Simulation summary

DFT (LDA) predicts that Ag₅Cu (Pmmm, no. 47) has a density of states within about 0.2 eV of the Fermi energy of 0.270 states/eV per atom.